DFT results

| crystal | case | functional | remark | result |
|---|---|---|---|---|
| amorphous InGaZnO_x (In/Ga/Zn molar ratio 1/1/2) | O atom (of those within 4 Å) whose 1s level changes most at an O vacancy holding one H (charge -1; with two electrons trapped on metals) | HSE06 ΔSCF on r2SCAN geometries | not checked against measurements; a learned potential made the glass; without the cell's charged background, about 0.2 eV higher per unit of positive charge; most sites may ionize in a larger cell; some sites include a lasting rearrangement of the glass; most sites are probably less stable than at charge +1 | average O 1s BE shift for the 3 sites with 1 In and 3 Zn nearest neighbors (vs. the O mean in the defect-free film) -0.44 eV; mean shift in O 1s core-electron binding energy (ΔCEBE) across the 4 sites whose first coordination shell is 3 Zn, measured from the O average in the defect-free film -1.16 eV |
| amorphous InGaZnO_x (In/Ga/Zn molar ratio 3/2/1) | O atom (of those within 4 Å) whose 1s level changes most at an O vacancy (charge +2) | LAK ΔSCF on r2SCAN geometries | not checked against measurements; a learned potential made the glass; without the cell's charged background, about 0.2 eV higher per unit of positive charge; some sites aren't minima in HSE06; some sites include a lasting rearrangement of the glass | O 1s BE shift vs. the defect-free film's O mean (average of 36 sites) 0.39 eV; ΔBE(O 1s) relative to the O mean in the defect-free film (min of 36 sites) -0.65 eV; O 1s binding energy minus its mean over O atoms in the defect-free film, highest of 36 sites 1.48 eV; average O 1s BE shift for the 4 sites with 2 In and 1 Ga nearest neighbors (vs. the O mean in the defect-free film) 0.21 eV; mean O 1s binding energy of the 5 sites bound to 2 In, 1 Ga and 1 Zn minus that of all O atoms in the defect-free film 0.63 eV; mean shift in O 1s core-electron binding energy (ΔCEBE) across the 3 sites whose first coordination shell is 3 In, measured from the O average in the defect-free film 0.14 eV |
| amorphous gallium zinc oxide with an atomic Ga:Zn ratio of 5:1 | O atom (neighbours Ga at 1.85 Å (which has 4 O), Ga at 1.85 Å (4 O), Zn at 1.99 Å (5 O)), non-defective cell, melt-quench realization 6 | r2SCAN ΔSCF | not checked against measurements; a learned potential made the glass | O 1s core-level shift (CLS) from the mean O binding energy in the pristine film 0.00 eV |
| amorphous InGaZnO_x (In/Ga/Zn molar ratio 4/1/1) | O atom (neighbours Ga at 1.80 Å (which has 4 O), In at 2.08 Å (5 O), In at 2.11 Å (6 O)), non-defective cell, melt-quench realization 5 | LAK ΔSCF on r2SCAN geometries | not checked against measurements; a learned potential made the glass | O 1s core-level shift (CLS) from the mean O binding energy in the pristine film 0.28 eV |